At the HSE06 on r2SCAN geometries level, an O atom (bonded to 1 In, 1 Ga and 1 Zn; 2.90 Å from the defect) at an O vacancy holding one H (charge +1; as H on metal; the missing O was bonded to 1 In and 2 Ga; nearest metals In at 1.9 Å, Ga at 2.4 Å, Ga at 2.7 Å, Zn at 3.2 Å and Zn at 3.3 Å) in amorphous multicomponent oxide with In, Ga and Zn cations in a mole ratio of 2:1:1 (remark: such values missed their lab check; a learned potential made the glass) shows a C_Q(¹⁷O) of 4.84 MHz.
According to DFT (r2SCAN), an O atom (bonded to 1 Ga and 2 Zn; to 1 Ga and 3 Zn without the defect; 3.47 Å from the defect) at interstitial H (charge -1; as H on metal; nearest metals Zn at 1.6 Å, Zn at 1.7 Å, Zn at 2.7 Å, Zn at 3.0 Å and Zn at 3.0 Å) in amorphous multicomponent oxide with In, Ga and Zn cations in a mole ratio of 1:3:6 (remark: not checked against measurements; a learned potential made the glass; usually not the lowest form at this charge; without the cell's charged background, about 0.2 eV higher per unit of positive charge; with the core hole its sign may differ) has an initial-state chemical shift of the O 1s binding energy from its mean in the defect-free film of -0.08 eV and an initial-state O 1s core-level binding energy shift relative to the same atom in the defect-free structure of -0.32 eV.
At the r2SCAN+rVV10 level, a surface N atom (bonded to H and Si, and to Si of the adsorbate; donating an H bond to N; 0.1 Å above the adsorbate-free surface's top heavy atom) beside the adsorbed product of the step N-H* + SiH(NMe2)3 → N-SiH(NMe2)2* + HNMe2 on NH2- and NH-covered beta-phase Si3N4(0001) (6.0 and 6.0 per nm², respectively) (θ = 0.67 nm⁻²) (remark: the product may have lower forms) shows a N–H bond length of 1.02 Å, a N–Si bond length of 1.73 Å, a N–Si bond length to the adsorbate of 1.71 Å and a H···N distance of the donated hydrogen bond of 2.13 Å.
At the harmonic transition-state theory on rev-vdW-DF2 level, the elementary step CH2NH* + * → CH2N* + H* on Al3Ta(110) with Al termination (remark: this method missed its lab check on barriers) shows a log₁₀ of the forward rate constant kf (s⁻¹) at 200 °C of 1.5, a log₁₀ of the forward rate constant kf (s⁻¹) at 300 °C of 3.6, a log₁₀ of the forward rate constant kf (s⁻¹) at 400 °C of 5.1, a log10 of the reverse rate coefficient in s⁻¹ per surface site at 300 °C, for unit coverages of the reacting species of 3.7 and a log10 of the fraction of gas-phase collisions with the surface that lead to reaction at 300 °C of -1.0.
According to hybrid DFT (HSE06), Pd interstitial migration in 3C-carborundum (path: the lowest for long-range travel, charge 0) (remark: a rival form or path lies close; not checked against measurements) has a ΔP_min, lowest principal value of the transition-state elastic dipole tensor less the orientational average of the ground-state one (P > 0 for expansion) of -8.6 eV, a ΔP2 (ΔP1 ≤ ΔP2 ≤ ΔP3), principal values of the saddle-point elastic dipole minus the orientation-averaged ground-state dipole, positive = expansive of -1.5 eV and a ΔP_max, largest principal elastic dipole of the transition state after subtracting the orientation-averaged ground-state dipole (positive for dilatation of the crystal) of 22.8 eV.
According to r2SCAN+rVV10, the ligand transfer F* + Sn(acac)2 → acac* + SnF(acac), which hands acac to a top Hf atom (originally bonded to 5 F and 3 O) on fluorinated monoclinic HfO2(-111), with 18.3 F per nm² (1.31 nm² cell) (remark: not checked against measurements; the starting site has a lower form; the surface is metastable, as it has a lower form) has an E_ads before reaction (negative = bound) of -0.83 eV, a reaction energy from the separated reactants to the separated products of -0.73 eV, an E(adsorbed products) − E(separated reactants) of -1.97 eV and a product desorption energy of 1.24 eV.
According to rev-vdW-DF2, the band of the skeletal bend at N bonded to two C, Hf and Si (mixed with the skeletal bend at Si bonded to N and three Si; Hf-N stretch of N bonded to two C, Hf and Si; one mode per cell) at the reacting site after the step Hf(NEtMe)4 → Hf(NEtMe)3* + NEtMe* on pristine Si(100) in the p(2×2) asymmetric-dimer structure (slab model with a cell area of 1.2 nm²) (remark: not checked against measurements; the product may have lower forms) has an IR band intensity per simulation cell (electric field along the surface normal) of 0.1 km/mol.
At the DFT (r2SCAN) level, a Zn atom (bonded to 4 O at 1.97 to 2.07 Å) in amorphous multicomponent oxide with In, Ga and Zn cations in a mole ratio of 1:1:4 (melt-quench model no. 2, without defects) (remark: such values missed their lab check; a learned potential made the glass; the sign means little, as η is near 1) shows a C_Q (e²qQ/h) of ⁶⁷Zn of 16.2 MHz and an electric field gradient asymmetry parameter of 0.96.
At the RPBE//r2SCAN+rVV10 level, the etch step *Nb + *Br → NbBr(g) (the Nb is an adatom, and takes Br from the terrace) on Nb(110) with 0.8 Br per nm² on its terrace (1.23 nm² cell) (remark: not checked against measurements; the open-shell product is less sure; the saddle may be that of another motion) shows a largest cumulative energy rise from any state to a later one on the reaction and desorption pathway of 4.92 eV.
At the ωB97M-V/SMD//B3LYP-D4 level, the silicon nitride wet-etch step in which water, aided by H3PO4, cleaves the Si-N bond of the model cluster Si(NH2)3-NHSi(OH)3 in aqueous solution (associative pathway, 3 additional explicit waters, etchant concentration 1 mol/L) (remark: this method missed its lab check; in ωB97M-V/SMD it lies below a neighboring minimum, so is no barrier from that side) shows a Gibbs free energy of TS2 (2 H transfers) relative to the separated reactants at 25 °C of -32.8 kJ/mol and a Gibbs energy of the seventh transition state relative to the separated reactants (H transfer, 25 °C) of -72.9 kJ/mol.
According to ωB97M-V/C-PCM//B3LYP-D4, the aqueous cleavage of the Ge-Ge bond of Ge(GeH3)(SiH3)(OH)-GeH3 (a cluster model of SiGe) by HF (3 further explicit waters, etchant at 1 mol/L, direct path with no adduct) (remark: this method missed its lab check; the change with temperature is unreliable; ωB97M-V's barriers for Ge and SiGe are far above those from measured etch rates) has a log10 of the Eyring rate constant per bond (s⁻¹) at 80 °C and 1 M etchant of -9.4.
At the LAK on r2SCAN geometries level, an O atom (bonded to 3 Ga; 3.10 Å from the defect) at an O vacancy (charge +2; the missing O was bonded to 3 Ga; nearest metals Ga at 2.1 Å, Ga at 2.1 Å, Ga at 2.3 Å, Ga at 2.7 Å and Ga at 3.1 Å) in amorphous Ga2O3 (remark: such values missed their lab check; a learned potential made the glass) shows a C_Q(¹⁷O) of 3.73 MHz.
According to rev-vdW-DF2, cyclo[CH(SiH2)CHCHCHCH](ads) → Cp(ads) + SiH2(ads) on the Si-terminated (111) surface of C54-TiSi2 (remark: not checked against measurements; the surface itself rearranges) has a reaction energy for separately adsorbed reactants and products of -0.32 eV.
According to optB88-vdW//PBE0-D3(BJ), the gas-phase reaction AlH2(EtCp) → AlH2(cyclo[C(CH2)CHCHCHCH]) + CH3 (remark: not checked against measurements) has a reaction enthalpy at 298 K of 287.3 kJ/mol.
According to ωB97M-V//ωB97X-D3(BJ), the process CFBr2I(g) + e⁻ → CFBr2(g) + I⁺(g) + 2e⁻ has a thermochemical onset at 0 K of 12.14 eV.
According to LAK, the O vacancy in W(110)/a-HfO2/W(110) with Δn_O = +6.2 nm⁻² (in a-HfO2, 9.6 Å from the outermost atomic plane of the electrode at interface 1, coordinated by 3 Hf, 8.8×10¹³ cm⁻²) (remark: one site in one model; only metastable here; unstable Bader basins) has a change in the electrode's Bader electron count caused by the defect of 0.01.
According to r2SCAN ΔSCF on HSE06 geometries, an O atom (bonded to 3 Al at 1.77 to 1.85 Å; 2.4 Å from the defect's centre; 3.7 Å into the amorphous Al2O3 from the interface) at an O vacancy (charge 0; 3.1 Å into the amorphous Al2O3 from the interface) in a stack of a-ZrO2/a-Al2O3 stack (remark: atoms' shifts narrowly missed their lab check; one small model of the interface; includes a wider rearrangement of the stack; includes this model's interface dipole) has an O 1s XPS peak shift toward higher binding energy from the average position inside the amorphous ZrO2 before the defect is introduced of 1.08 eV.
At the rev-vdW-DF2 level, the reaction 2 NiCp2(g) + 1/2 Si2Cl6(g) + 7/2 H2(g) → Ni2Si(s) + 4 CpH(g) + 3 HCl(g) (remark: this method missed its lab check, putting depositions too far uphill) shows a reaction energy (electronic) of -1.28 eV, a ΔG_rxn (200 °C, each gas at 1 bar) of -1.99 eV, a ΔG_rxn (300 °C, each gas at 1 bar) of -2.19 eV and a ΔG_rxn (400 °C, each gas at 1 bar) of -2.37 eV.
At the RPBE + dilute-defect thermodynamics level, orthorhombic HfSi (hafnium monosilicide) (Pnma) (0.2 at.% Hf-rich) (remark: the same calculation in r2SCAN missed its lab check on diffusion in compounds) shows an Ea^eff (V_Si, a axis, 300 °C), formation + migration of 3.30 eV, an effective activation energy for diffusion along a via the Hf antisite-vacancy pair at 300 °C (formation + migration) of 2.99 eV and an apparent activation energy of a-axis diffusion by the Si interstitial mechanism at 300 °C, including defect formation and migration of 7.35 eV.
At the DFT (r2SCAN) level, an In atom (bonded to 6 O at 2.10 to 2.40 Å) in amorphous multicomponent oxide with In, Ga and Zn cations in a mole ratio of 4:1:1 (melt-quench model no. 3, without defects) (remark: such values missed their lab check, which had only other elements; a learned potential made the glass) shows a ¹¹⁵In quadrupolar coupling constant C_Q of 153 MHz and an electric field gradient asymmetry parameter of 0.68.
According to CCSD(T)//ωB97X-D3(BJ), the gas-phase dissociative electron attachment e⁻ + GeBrI3 → GeI3 + Br⁻ (remark: not checked against measurements) has a thermochemical onset at 0 K of -0.34 eV.
At the PBE0-D3(BJ)//ωB97X-D3(BJ) level, the loss of one Si atom from Si(NSi2H6) to give NSi2H6 in the gas phase (remark: not checked against measurements) shows a bond dissociation energy D_0 of 4.44 eV.
According to ωB97M-V//r2SCAN+rVV10, the reaction OH* + pyrrole → NC4H4* + H2O on methylated amorphous SiO2 with 2.8 Si-CH3/nm² and 1.4 OH/nm² (model of SiOCH) (1.45 nm² periodic slab model) (remark: not checked against measurements; one patch of a glass that a learned potential made; the slab may have a lower form) has a reaction energy before product desorption, relative to the separated reactants of -0.04 eV, a reaction energy from the separated reactants to the separated products of 0.32 eV and a desorption energy of the gaseous by-product of 0.36 eV.
According to LAK on r2SCAN geometries, a Ga atom (bonded to 4 O; 2.82 Å from the defect) at an O vacancy (charge 0; the missing O was bonded to 1 In, 1 Ga and 1 Zn; nearest metals Zn at 1.7 Å, In at 1.7 Å, Ga at 2.8 Å, In at 3.1 Å and Ga at 3.3 Å) in low-density amorphous InGaZnO4 (5.24 g/cm³) (remark: such values missed their lab check; a learned potential made the glass) has a C_Q(⁷¹Ga) of 19.9 MHz.